Computed values

Task: estimate the r2SCAN+rVV10 result for the reaction O-Fe(C5H5)* + H2O → O-Fe(OH)* + CpH (co-reactant's ligand exchange; following O-H* + FeCp2 → O-Fe(C5H5)* + CpH; the grafted Fe is bonded to one O and one OH of the surface) on α-cristobalite SiO2(101) with 4.9 Q3 silanols (single Si-OH) per nm² (1.63 nm² supercell).
Answer: new Fe-O bond length in the product 1.79 Å and new H-O bond length in the product 0.97 Å